Calculated properties

crystal; symmetry; case; theory; remark; result
orthorhombic AuPd3La2Sb4; C222; -; SG4; -; density of states within about 0.4 eV of the Fermi energy 0.370 states/eV per atom
cubic Y6CaSe8; Fm-3m; S dopant on a Se site (5-fold site), 6.25% S substitution; DFT (PBEsol); doubtful; density of states within about 0.4 eV of the Fermi energy 0.333 states/eV per atom
Nb2CoIr5; I4/mmm; -; DFT (PBEsol); -; "density of states within about 0.4 eV of the Fermi energy 0.544 states/eV per atom; frequency of the highest optical mode at Γ in the computed cell 225.9 cm^-1; formation energy referenced to the Pm-3m phases of NbIr3 and NbCo3 13.89 meV/atom"
orthorhombic RhScGe; Pnma; Ti dopant on a Sc site, 1 out of 8; DFT (r2SCAN); -; density of states within about 0.4 eV of the Fermi energy 0.472 states/eV per atom
orthorhombic ordered Cu3Ag2Zn0.5Cd0.5; Amm2; -; DFT (r2SCAN); -; density of states within about 0.4 eV of the Fermi energy 0.273 states/eV per atom
HfFeNi4; R3m; -; hybrid DFT (HSE06); -; "density of states within about 0.4 eV of the Fermi energy 0.385 states/eV per atom; spin polarization near EF -3.25 %; maximum local spin moment 3.221 μ_B; formation energy referenced to the F-43m phases of HfFe5 and HfNi5 -23.02 meV/atom"
AlB2-type magnesium diboride; -; Cu dopant on a Mg site, 6.25% Cu substitution; hybrid DFT (HSE06); -; density of states within about 0.4 eV of the Fermi energy 0.188 states/eV per atom
tetragonal NbHfBa2O6; I4/mmm; -; vdW-DF-C09; -; density of states within about 0.4 eV of the Fermi energy 0.235 states/eV per atom
tetragonal Al5CoNb; P4/mmm; neutral Nb-on-Co antisite, supercell of 28 atoms; DFT (PBEsol); -; density of states within about 0.4 eV of the Fermi energy 0.533 states/eV per atom
CaIrCoSi2; I-4m2; neutral Ca-on-Ir antisite, 25-atom cell; DFT (r2SCAN); -; density of states within about 0.4 eV of the Fermi energy 0.489 states/eV per atom
monoclinic ordered InAs0.6Sb0.4; C2/m; -; DFT (r2SCAN); -; density of states within about 0.4 eV of the Fermi energy 0.496 states/eV per atom
orthorhombic In3Ag3Y3SrBa2; Imm2; -; DFT (PBEsol); -; "density of states within about 0.4 eV of the Fermi energy 0.718 states/eV per atom; formation energy referenced to the F-43m phases of SrYAgIn and BaYAgIn 2.722 meV/atom"